crystal & space group & theory & remark & conduction-band effective mass [m_e] \\
\hline
KTl$_3$Br$_4$ & #221 & LDA & - & 0.26 \\
GaSnIO6 & P312 & r2SCAN & - & 0.41 \\
RbCdTlCl$_6$ & #149 & r2SCAN & - & 1.06 \\
ZnPb$_4$SSe$_4$ & #44 & r2SCAN & - & 0.24 \\
CsAgI2 & P4/nmm & r2SCAN & doubtful: two programs disagree under PBEsol & 0.42 \\
ordered GaAs$_{0.25}$P$_{0.25}$Sb$_{0.5}$ & #82 & HSE12 & - & 0.07 \\
Cs$_2$NaGaI$_4$ & #10 & r2SCAN & - & 0.56 \\
ordered HfPtGe$_{0.5}$Sn$_{0.5}$ & #160 & WC & - & 0.86 \\